We ran WC on cadmoselite (CdSe) ([11-20] axis strained uniaxially by -0.75%) and found that its E_strain is 0.198 meV atom⁻¹ and its σ (uniaxial, tension positive) is -0.300 GPa. When LiCaCoH6 [F-43m] ((110) in-plane biaxial strain of +2%) is calculated with PBEsol, the E_strain is 1.956 meV atom⁻¹ and the average of the two in-plane principal stresses (tension taken as positive) is 1.829 GPa. When Al5C3N [P63mc] ([11-20] axis strained uniaxially by -1%) is calculated with LDA, the E_strain is 1.088 meV atom⁻¹ and the σ (uniaxial, tension positive) is -3.074 GPa. We ran LDA on ZrIrSb [F-43m] ((001) in-plane biaxial strain of -1.2%) and found that its E_strain is 5.329 meV atom⁻¹ and its average of the two in-plane principal stresses (tension taken as positive) is -3.427 GPa. When Ga3AlP4 [P-4m2] ((001) biaxial strain, ε_∥ = +1.5%, ε_⊥ = 0) is calculated with GFN1-xTB (tight binding), the E_strain is 4.695 meV atom⁻¹ and the average of the two in-plane principal stresses (tension taken as positive) is 2.178 GPa. When CeSnO4 [P4/mmm] ((001) biaxial strain, ε_∥ = -4.5%, ε_⊥ = 0) is calculated with r2SCAN+D3(BJ)-ATM, the E_strain is 87.86 meV atom⁻¹ and the average of the two in-plane principal stresses (tension taken as positive) is -28.46 GPa. When BaSr2CaO4 [Cmmm] ((001) in-plane biaxial strain of -0.8%) is calculated with MS2, the E_strain is 1.358 meV atom⁻¹ and the average of the two in-plane principal stresses (tension taken as positive) is -1.455 GPa. We ran rev-vdW-DF2 on LiH [R3m] ((0001) in-plane biaxial strain of -4.5%) and found that its E_strain is 12.37 meV atom⁻¹ and its average of the two in-plane principal stresses (tension taken as positive) is -5.843 GPa.